Calculated properties

With r²SCAN+rVV10, we obtain for PbFCl-type BaClF an enthalpy of formation of -3.71 eV per atom. Calculations on BaBS$_3$ (space group P2$_1$/c) with r²SCAN+rVV10 yield an enthalpy of formation of -1.31 eV per atom. Calculations on Hf$_{36}$CuSn$_{18}$P$_{17}$ (space group P$\bar{3}$m1) with r²SCAN yield an enthalpy of formation of -0.85 eV per atom. Calculations on CaGaGeH (space group P3m1) with r²SCAN yield an enthalpy of formation of -0.53 eV per atom.